{"formula": "Ca₂ZnNSb", "sg": "P2₁/m", "xc": "SevenNet-0 (machine-learned potential)", "remark": "without LO-TO splitting", "highest zone-center phonon [cm⁻¹]": 514}
{"formula": "YAu2GaAl", "sg": "P4/nmm", "case": "-0.8% biaxial strain in the (001) plane", "xc": "r2SCAN", "density of states within about 0.2 eV of the Fermi level [states/eV per atom]": 0.449, "mean in-plane stress, positive in tension [GPa]": -0.965}
{"formula": "Nb2SnTe6", "sg": "C2/m", "xc": "rev-vdW-DF2", "remark": "doubtful", "density of states within about 0.2 eV of the Fermi level [states/eV per atom]": 0.533}
{"formula": "Cs3RhClF5", "sg": "Cm", "xc": "r2SCAN+SOC", "formation energy [eV per atom]": -2.45}
{"formula": "Sr₂Ag₂PSb", "sg": "P6̄m2", "xc": "r2SCAN", "formation energy [eV per atom]": -0.85}
{"formula": "Ba₃Tb₂O₅Cl₂", "sg": "I4/mmm", "xc": "SevenNet-l3i5 (machine-learned potential)", "remark": "without LO-TO splitting", "highest zone-center phonon [cm⁻¹]": 669}
{"formula": "CoCuIn", "sg": "I4mm", "xc": "optB88-vdW", "volume [Å³ per atom]": 14.3}
{"formula": "CoFe₄Ni₃", "sg": "C2", "xc": "HSE06", "magnetic moment [μB per atom]": 2.00}
{"formula": "Mn₂NiSn₃", "sg": "Cmmm", "xc": "HSE06", "lowest optical phonon at the zone centre (negative if imaginary) [cm⁻¹]": 49.13}
{"formula": "Al2B3N3Sb2", "sg": "R3m", "xc": "vdW-DF2", "density of states within about 0.2 eV of the Fermi level [states/eV per atom]": 0.234}
{"formula": "Y₃CoZn₂", "sg": "P4/mmm", "case": "under 1 GPa pressure", "xc": "PBEsol+DMFT", "largest lasting moment of a d shell in the paramagnet [μB]": 0.490, "largest instantaneous moment of a d shell [μB]": 1.502, "mass enhancement of the quasiparticles": 1.444}
{"formula": "ZrHf₂Se₄Te₂", "sg": "P3m1", "xc": "rev-vdW-DF2", "formation energy [eV per atom]": -1.18}